First-principles data

Q: What does DFT-HSE06 give for tetragonal CsSrCl3?
A: The calculated electronic band gap is 6.62 eV.

Task: estimate the DFT-r2SCAN result for Cr1 K3 S4 [Fmm2].
Answer: calculated electronic band gap 0.00 eV

Q: What does DD-RSH-CAM give for Li2 Mg1 S2 [P63mc]?
A: The calculated electronic band gap is 5.74 eV.

Task: estimate the DFT-r2SCAN result for Ba2LaVO6 [Cmc21] (no spin).
Answer: calculated electronic band gap 3.17 eV

Task: estimate the DFT-HSE06 result for F3 Sc1 [Pm-3m].
Answer: calculated electronic band gap 8.83 eV

Task: estimate the DFT-HSE06 result for In1 Se1 [P21/c].
Answer: calculated electronic band gap 0.80 eV
Experiment gives In1 Se1 (ε and β) a band gap of 1.25 eV (298 K, direct, approximate).

Q: What does DD-r2SCANH give for Na(HF)2F·H2O [Cc]?
A: The calculated electronic band gap is 12.33 eV.

Q: What does DFT-r2SCAN give for Ni1 O3 Sr1 [I4/mcm] (nonmagnetic calculation)?
A: The calculated electronic band gap is 0.00 eV.

Task: estimate the DFT-HSE06 result for α-quartz BeF2 [P3121].
Answer: calculated electronic band gap 10.65 eV

Q: What does DFT-HSE06 give for Bi3 Cl2 Li1 O4 [Amm2]?
A: The calculated electronic band gap is 3.59 eV.

Q: What does DFT-r2SCAN give for Br4 Mo1 Na1 [I41md]?
A: The calculated electronic band gap is 1.61 eV.

Q: What does DFT-HSE06 give for Li7N2F [R-3m]?
A: The calculated electronic band gap is 1.94 eV.